BeVN₂ in P6₃/mmc by MACE-MPA-0 (machine-learned potential) => frequency of the lowest Γ-point optical mode (negative values denote imaginary frequencies) -125.7 cm⁻¹
In₃P₂As in Imm2 by GFN1-xTB (tight binding) => frequency of the lowest Γ-point optical mode (negative values denote imaginary frequencies) 39.72 cm⁻¹
ordered ZnS₀.₂Se₀.₄Te₀.₄ in R3m by PBEsol => frequency of the lowest Γ-point optical mode (negative values denote imaginary frequencies) 32.63 cm⁻¹
ZrSiC₂ in P4̄m2 by PBEsol => frequency of the lowest Γ-point optical mode (negative values denote imaginary frequencies) 218.9 cm⁻¹
zinc-blende GaAs in F-43m, +1.5% biaxial strain in the (110) plane by MACE-MPA-0 (machine-learned potential) => frequency of the lowest Γ-point optical mode (negative values denote imaginary frequencies) 237.9 cm⁻¹
NbReS₄, 2D sheet, isotropic in-plane strain of +1.2% by PBEsol => frequency of the lowest Γ-point optical mode (negative values denote imaginary frequencies) 141.4 cm⁻¹
hcp Au in P63/mmc by PBE+D3(BJ) => frequency of the lowest Γ-point optical mode (negative values denote imaginary frequencies) 46.74 cm⁻¹
GeSi₅ in I4̄m2, -1.5% (001) biaxial strain by SevenNet-0 (machine-learned potential) => frequency of the lowest Γ-point optical mode (negative values denote imaginary frequencies) 129.7 cm⁻¹
WGe2SiO8 in Immm by PET-MAD-S 1.6 (machine-learned potential) => frequency of the lowest Γ-point optical mode (negative values denote imaginary frequencies) 164.4 cm⁻¹
CuPt-ordered InGaAs2 in R3m, +0.5% biaxial strain in the (0001) plane by PBE => frequency of the lowest Γ-point optical mode (negative values denote imaginary frequencies) 49.06 cm⁻¹
LaLuAl₂O₆ in R32 by SevenNet-l3i5 (machine-learned potential) => frequency of the lowest Γ-point optical mode (negative values denote imaginary frequencies) -120.8 cm⁻¹
Co₂NiFe in I4/mmm by PET-OMat-S (machine-learned potential) => frequency of the lowest Γ-point optical mode (negative values denote imaginary frequencies) 191.6 cm⁻¹